Calculated properties

- Ba8Hf7TiO24 (R-3m): a learned potential, harmonic, on a structure that the potential relaxed and DFT didn't frequency of the softest zone-centre optic mode with a machine-learning interatomic potential (negative when imaginary) 57 cm⁻¹, ML-potential frequency of the top Gamma-point phonon excluding the LO shift 839 cm⁻¹, lowest vibrational wavenumber among modes that double the unit cell (machine-learned force field, negative when imaginary) 31 cm⁻¹, most negative phonon frequency (MLIP, 0 if no imaginary modes) 0 cm⁻¹, MLIP maximum phonon frequency 839 cm⁻¹, ⟨ω_ph⟩ (ML potential) 290 cm⁻¹
- BaSr₂Ti₂GeO₉ (P4/mmm, no. 123): a learned potential, harmonic, on a structure that the potential relaxed and DFT didn't frequency of the softest zone-centre optic mode with a machine-learning interatomic potential (negative when imaginary) -143 cm⁻¹, ML-potential frequency of the top Gamma-point phonon excluding the LO shift 807 cm⁻¹, lowest vibrational wavenumber among modes that double the unit cell (machine-learned force field, negative when imaginary) -138 cm⁻¹, most negative phonon frequency (MLIP, 0 if no imaginary modes) -143 cm⁻¹, MLIP maximum phonon frequency 838 cm⁻¹
- Na₄SrFe₃P₄O₁₆ (P2/m, no. 10): a learned potential, harmonic, on a structure that the potential relaxed and DFT didn't frequency of the softest zone-centre optic mode with a machine-learning interatomic potential (negative when imaginary) -19 cm⁻¹, ML-potential frequency of the top Gamma-point phonon excluding the LO shift 1177 cm⁻¹, lowest vibrational wavenumber among modes that double the unit cell (machine-learned force field, negative when imaginary) -44 cm⁻¹, most negative phonon frequency (MLIP, 0 if no imaginary modes) -44 cm⁻¹, MLIP maximum phonon frequency 1190 cm⁻¹
- Ir2OsTe6 (Pnma), element: Te: a learned potential, harmonic, on a structure that the potential relaxed and DFT didn't frequency of the softest zone-centre optic mode with a machine-learning interatomic potential (negative when imaginary) 19 cm⁻¹, ML-potential frequency of the top Gamma-point phonon excluding the LO shift 226 cm⁻¹, lowest vibrational wavenumber among modes that double the unit cell (machine-learned force field, negative when imaginary) 11 cm⁻¹, most negative phonon frequency (MLIP, 0 if no imaginary modes) 0 cm⁻¹, MLIP maximum phonon frequency 232 cm⁻¹, ⟨ω_ph⟩ (ML potential) 152 cm⁻¹
- LiGaAl₂O₅ (Ima2, no. 46): a learned potential, harmonic, on a structure that the potential relaxed and DFT didn't frequency of the softest zone-centre optic mode with a machine-learning interatomic potential (negative when imaginary) 74 cm⁻¹, ML-potential frequency of the top Gamma-point phonon excluding the LO shift 906 cm⁻¹, lowest vibrational wavenumber among modes that double the unit cell (machine-learned force field, negative when imaginary) 77 cm⁻¹, most negative phonon frequency (MLIP, 0 if no imaginary modes) 0 cm⁻¹, MLIP maximum phonon frequency 1001 cm⁻¹, ⟨ω_ph⟩ (ML potential) 453 cm⁻¹
- Li₄RhB (Immm, no. 71): a learned potential, harmonic, on a structure that the potential relaxed and DFT didn't frequency of the softest zone-centre optic mode with a machine-learning interatomic potential (negative when imaginary) -82 cm⁻¹, ML-potential frequency of the top Gamma-point phonon excluding the LO shift 539 cm⁻¹, lowest vibrational wavenumber among modes that double the unit cell (machine-learned force field, negative when imaginary) -141 cm⁻¹, most negative phonon frequency (MLIP, 0 if no imaginary modes) -141 cm⁻¹, MLIP maximum phonon frequency 766 cm⁻¹
- OsSiTe (Pmn2₁, no. 31), element: Te: a learned potential, harmonic, on a structure that the potential relaxed and DFT didn't frequency of the softest zone-centre optic mode with a machine-learning interatomic potential (negative when imaginary) 109 cm⁻¹, ML-potential frequency of the top Gamma-point phonon excluding the LO shift 450 cm⁻¹, lowest vibrational wavenumber among modes that double the unit cell (machine-learned force field, negative when imaginary) 69 cm⁻¹, most negative phonon frequency (MLIP, 0 if no imaginary modes) 0 cm⁻¹, MLIP maximum phonon frequency 472 cm⁻¹, ⟨ω_ph⟩ (ML potential) 213 cm⁻¹
- TiV₂O₇ (Pa3̄, no. 205): a learned potential, harmonic, on a structure that the potential relaxed and DFT didn't frequency of the softest zone-centre optic mode with a machine-learning interatomic potential (negative when imaginary) -47 cm⁻¹, ML-potential frequency of the top Gamma-point phonon excluding the LO shift 1065 cm⁻¹, lowest vibrational wavenumber among modes that double the unit cell (machine-learned force field, negative when imaginary) -42 cm⁻¹, most negative phonon frequency (MLIP, 0 if no imaginary modes) -47 cm⁻¹, MLIP maximum phonon frequency 1067 cm⁻¹
- CaTi₂NbIn₂ (P4/mmm, no. 123): a learned potential, harmonic, on a structure that the potential relaxed and DFT didn't frequency of the softest zone-centre optic mode with a machine-learning interatomic potential (negative when imaginary) 75 cm⁻¹, ML-potential frequency of the top Gamma-point phonon excluding the LO shift 244 cm⁻¹, lowest vibrational wavenumber among modes that double the unit cell (machine-learned force field, negative when imaginary) 43 cm⁻¹, most negative phonon frequency (MLIP, 0 if no imaginary modes) 0 cm⁻¹, MLIP maximum phonon frequency 248 cm⁻¹, ⟨ω_ph⟩ (ML potential) 152 cm⁻¹
- TiTc₂Ru₂Si₃ (I4̄2d, no. 122): a learned potential, harmonic, on a structure that the potential relaxed and DFT didn't frequency of the softest zone-centre optic mode with a machine-learning interatomic potential (negative when imaginary) 113 cm⁻¹, ML-potential frequency of the top Gamma-point phonon excluding the LO shift 373 cm⁻¹, lowest vibrational wavenumber among modes that double the unit cell (machine-learned force field, negative when imaginary) 86 cm⁻¹, most negative phonon frequency (MLIP, 0 if no imaginary modes) 0 cm⁻¹, MLIP maximum phonon frequency 373 cm⁻¹, ⟨ω_ph⟩ (ML potential) 237 cm⁻¹
- Ga₄N₃ (C2/m, no. 12): a learned potential, harmonic, on a structure that the potential relaxed and DFT didn't frequency of the softest zone-centre optic mode with a machine-learning interatomic potential (negative when imaginary) 80 cm⁻¹, ML-potential frequency of the top Gamma-point phonon excluding the LO shift 646 cm⁻¹, lowest vibrational wavenumber among modes that double the unit cell (machine-learned force field, negative when imaginary) 50 cm⁻¹, most negative phonon frequency (MLIP, 0 if no imaginary modes) 0 cm⁻¹, MLIP maximum phonon frequency 685 cm⁻¹, ⟨ω_ph⟩ (ML potential) 336 cm⁻¹
- CaZn₂Ge₂ (I4/mmm, no. 139), element: Ca: a learned potential, harmonic, on a structure that the potential relaxed and DFT didn't frequency of the softest zone-centre optic mode with a machine-learning interatomic potential (negative when imaginary) -67 cm⁻¹, ML-potential frequency of the top Gamma-point phonon excluding the LO shift 250 cm⁻¹, lowest vibrational wavenumber among modes that double the unit cell (machine-learned force field, negative when imaginary) -33 cm⁻¹, most negative phonon frequency (MLIP, 0 if no imaginary modes) -67 cm⁻¹, MLIP maximum phonon frequency 250 cm⁻¹